DFT results

* La5Bi3 (P63/mcm): r2SCAN+rVV10 electron count per formula unit in the interstitial region 0.17
* NpBa2K3O6 (C2/m, monoclinic): r2SCAN shifted to the HSE06 gap RI (λ = 589 nm, ⊥ ab plane) 1.79, n_a(589 nm) 1.84, refractive index along the b axis at 589 nm 1.86